{"compound": "CaCu₂SiSe₄", "space_group": "I4̄2m", "method": "HSE06 with spin-orbit coupling", "minimum direct gap minus fundamental gap from HSE06 with spin-orbit coupling [eV]": 0.16, "spin–orbit lowering of the HSE06 gap Eg [eV]": 0.00}
{"compound": "PdSeS", "space_group": "P2₁", "method": "HSE06 with spin-orbit coupling", "minimum direct gap minus fundamental gap from HSE06 with spin-orbit coupling [eV]": 0.27, "spin–orbit lowering of the HSE06 gap Eg [eV]": 0.02}
{"compound": "BiAuO₂", "space_group": "Cmcm", "method": "HSE06 with spin-orbit coupling", "minimum direct gap minus fundamental gap from HSE06 with spin-orbit coupling [eV]": 0.03, "spin–orbit lowering of the HSE06 gap Eg [eV]": 0.22}
{"compound": "Pb₃O₄", "space_group": "P4₂/mbc", "method": "HSE06 with spin-orbit coupling", "minimum direct gap minus fundamental gap from HSE06 with spin-orbit coupling [eV]": 0.04, "spin–orbit lowering of the HSE06 gap Eg [eV]": 0.06}